Calculated properties

Compound & Symmetry & Functional & Remark & Result \\
\hline
skutterudite PrRu₄Sb₁₂ & - & r2SCAN & - & volume 23.9 A^3/atom \\
monoclinic PrMoO₄ & #15 & HSE06 & 4f levels left out & theoretical VBM–CBM gap 1.37 eV \\
ZnSO4 & F-43m & r2SCAN & - & EFG V_zz (Zn) 0.00 ×10²¹ V/m²; EFG V_zz (S) 0.00 ×10²¹ V/m²; EFG V_zz (O) 16.2 ×10²¹ V/m²; (V_xx − V_yy)/V_zz at the O site 0.00; modulus of the oxygen nuclear quadrupole coupling e²Qq/h 10.0 MHz; highest O NQR frequency 3.00 MHz \\
monoclinic MgIr₂Zn & #12 & r2SCAN & - & ⟨V_Bader⟩(Mg) 5.1 Å^3; ⟨V_Bader⟩(Ir) 20.2 Å^3; ⟨V_Bader⟩(Zn) 12.3 Å^3 \\
tetragonal In₄AsS₃ & #139 & r2SCAN & - & number of electrons in occupied 5s states per In atom 1.3; indium 5s band centre (filled states only, Fermi level at zero) -4.95 eV; number of electrons in occupied 5p states per In atom 1.4; number of electrons in occupied 4s states per As atom 1.6; arsenic 4s band centre (filled states only, Fermi level at zero) -11.17 eV; number of electrons in occupied 4p states per As atom 3.7 \\
monoclinic C₁₆H₁₂CoO₆ & #14 & r2SCAN+rVV10 shifted to the HSE06 gap & - & 589 nm refractive index for polarization 13° off the c-axis 1.67; refractive index along the b axis at 589 nm 1.76; refractive index at 589 nm for light polarized at 19° to a 2.04 \\
monoclinic MgPd₆Sb₂ & #12 & r2SCAN & - & N(E_F) with SOC 0.39 per eV per atom \\
Sr2Pd6BAs & R-3m & r2SCAN & - & real part of the dielectric function at 633 nm 0.51; dielectric loss factor ε″ at 633 nm wavelength 17 \\
tetragonal Ni₆AlSi & #123 & r2SCAN & - & number of electrons in occupied 3d states per Ni atom 8.9; nickel 3d band centre (filled states only, Fermi level at zero) -1.99 eV; number of electrons in occupied 3p states per Al atom 2.5; aluminum 3p band centre (filled states only, Fermi level at zero) -4.15 eV; number of electrons in occupied 3p states per Si atom 3.1; silicon 3p band centre (filled states only, Fermi level at zero) -4.97 eV \\
tetragonal Zr₂ZnAl & #123 & r2SCAN & metallic, and in good metals electrons carry most of the heat & electronic thermal conductivity at 300 K from the Wiedemann–Franz law (PBEsol) 22 W/m·K; K/G 4.13; longitudinal speed of sound 4.86 km/s; transverse wave speed c_T 2.08 km/s; average acoustic velocity 2.35 km/s; Debye characteristic temperature 263 K; minimum lattice contribution to the thermal conductivity 0.71 W/m·K \\
orthorhombic Sr₂AgF₆ & #64 & r2SCAN & - & hydrostatic pressure coefficient of the energy gap 5.7 meV/GPa; theoretical slope of E_g versus the natural logarithm of volume -0.38 eV; theoretical logarithmic volume derivative of the minimum direct bandgap 0.71 eV; normalized volume derivative of the magnetic moment, (V/M)(dM/dV) 0.08; bulk modulus 67.4 GPa \\
La4CuAg & P4/mmm & r2SCAN & - & spectral width of the hyperbolic regime 0.00 eV; absorptive part ε_2 of the interband dielectric function averaged from 800 to 2500 nm 36 \\
monoclinic Ca₂Ir₂In₃ & #12 & r2SCAN & - & Ir–In nearest-neighbor distance 2.68 Å; Ca–Ir nearest-neighbor distance 2.96 Å \\
tetragonal BaGa₂Po₄ & #97 & r2SCAN+rVV10 & - & modulus of the gallium nuclear quadrupole coupling e²Qq/h 2.39 MHz; highest Ga NQR frequency 1.37 MHz; EFG V_zz (Po) -84.8 ×10²¹ V/m²; (V_xx − V_yy)/V_zz at the Po site 0.24 \\
orthorhombic Ba₂SrO₃ & #71 & r2SCAN & - & B_0 80 GPa \\
monoclinic Ba₃AgNb₂O₉ & #12 & r2SCAN & - & volume 14.5 A^3/atom \\